DFT results

At the r2SCAN+rVV10 level, Bi1 In1 Se2 [P21/m] (orbitals: Bi In Se) shows a Se p contribution to the monolayer conduction band minimum of 10 %.